Simulation summary

compound & space group & case & method & remark & result \\
\hline
tetragonal ordered AlSb$_{0.5}$As$_{0.5}$ & P$\bar{4}$m2, no. 115 & W interstitial, an ordered alloy & r2SCAN+rVV10 & the spin is unsure; a lower state may be missing & no. of unpaired e⁻ (charge +2) 2; no. of unpaired e⁻ (charge +1) 1; no. of unpaired e⁻ (charge 0) 0.0; on-site magnetic moment of W in the +2 charge state, integrated over the PAW sphere 1.38 μ_B; on-site magnetic moment of W in the +1 charge state, integrated over the PAW sphere 0.71 μ_B \\
wurtzite BeO & P63mc & interstitial Pt & DFT (r2SCAN) & the spin is unsure; a lower state may be missing & no. of unpaired e⁻ (charge -4) 0.0; on-site magnetic moment of Pt in the +3 charge state, integrated over the PAW sphere 0.56 μ_B; on-site magnetic moment of Pt in the +1 charge state, integrated over the PAW sphere 0.62 μ_B \\
HfZrO4 & Cmmm & Re on Zr's site & DFT (r2SCAN) & the spin is unsure & no. of unpaired e⁻ (charge -3) 0.0; on-site magnetic moment of Re in the +2 charge state, integrated over the PAW sphere 0.83 μ_B; on-site magnetic moment of Re in the +1 charge state, integrated over the PAW sphere 1.65 μ_B; on-site magnetic moment of Re in the 0 charge state, integrated over the PAW sphere 2.48 μ_B; on-site magnetic moment of Re in the -1 charge state, integrated over the PAW sphere 1.75 μ_B; on-site magnetic moment of Re in the -2 charge state, integrated over the PAW sphere 0.98 μ_B \\
tetragonal HfO$_4$Si & I4$_1$/amd, no. 141 & O-site C & DFT (r2SCAN) & the spin is unsure & no. of unpaired e⁻ (charge +2) 0.0; no. of unpaired e⁻ (charge +1) 1 \\
rock-salt PbS & - & Mn interstitial & r2SCAN+rVV10 & a lower state may be missing & no. of unpaired e⁻ (charge +2) 5; on-site magnetic moment of Mn in the +2 charge state, integrated over the PAW sphere 4.15 μ_B \\
cubic ordered Mg$_{0.25}$Zn$_{0.75}$Se & P$\bar{4}$3m, no. 215 & Mg-site Sc, an ordered alloy & DFT (r2SCAN) & - & no. of unpaired e⁻ (charge +1) 0.0; no. of unpaired e⁻ (charge 0) 1 \\
t-HfO$_2$ & - & Co interstitial & DFT (r2SCAN) & a lower state may be missing & no. of unpaired e⁻ (charge 0) 1; no. of unpaired e⁻ (charge -1) 0.0; no. of unpaired e⁻ (charge -3) 0.0 \\
C-type O$_3$Y$_2$ & - & Mn interstitial & DFT (r2SCAN) & a lower state may be missing & no. of unpaired e⁻ (charge +4) 3; no. of unpaired e⁻ (charge +3) 4; no. of unpaired e⁻ (charge +2) 5; no. of unpaired e⁻ (charge +1) 4; no. of unpaired e⁻ (charge 0) 3; no. of unpaired e⁻ (charge -1) 2 \\
tetragonal ordered Mg$_{0.5}$Zn$_{0.5}$Se & P$\bar{4}$m2, no. 115 & Mg-site Ir, an ordered alloy & r2SCAN+rVV10 & the spin is unsure & no. of unpaired e⁻ (charge +2) 1; no. of unpaired e⁻ (charge +1) 2; no. of unpaired e⁻ (charge 0) 3; no. of unpaired e⁻ (charge -1) 2; on-site magnetic moment of Ir in the +2 charge state, integrated over the PAW sphere 0.56 μ_B; on-site magnetic moment of Ir in the +1 charge state, integrated over the PAW sphere 1.15 μ_B \\
cubic ordered Ga$_{0.25}$Al$_{0.75}$P & P$\bar{4}$3m, no. 215 & B interstitial, an ordered alloy & DFT (r2SCAN) & the spin is unsure; a lower state may be missing & no. of unpaired e⁻ (charge +3) 0.0; no. of unpaired e⁻ (charge +1) 0.0; no. of unpaired e⁻ (charge 0) 1; no. of unpaired e⁻ (charge -1) 0.0; on-site magnetic moment of B in the 0 charge state, integrated over the PAW sphere 0.26 μ_B \\
1T-HfS$_2$ & - & Hf-site Pt & r2SCAN+rVV10 & the spin is unsure & no. of unpaired e⁻ (charge 0) 0.0; no. of unpaired e⁻ (charge -1) 1; no. of unpaired e⁻ (charge -2) 0.0; on-site magnetic moment of Pt in the -1 charge state, integrated over the PAW sphere 0.39 μ_B \\
cubic ordered InAs$_{0.25}$P$_{0.75}$ & P$\bar{4}$3m, no. 215 & Pd interstitial, an ordered alloy & r2SCAN+rVV10 & the spin is unsure; a lower state may be missing & no. of unpaired e⁻ (charge +1) 1; no. of unpaired e⁻ (charge 0) 0.0; on-site magnetic moment of Pd in the +1 charge state, integrated over the PAW sphere 0.25 μ_B \\